Calculations on rhombohedral BaNi12P6 in No. 166 with r²SCAN yield an energy of formation of -0.56 eV/atom. With r2SCAN+U, we obtain for TlNiPuF6 in P-31c an energy of formation of -2.94 eV/atom. Calculations on monoclinic Zr2RhGa in No. 11 with r²SCAN yield an energy of formation of -0.73 eV/atom. Calculations on hexagonal TmZnGa in No. 194 with r²SCAN yield an energy of formation of -0.63 eV/atom.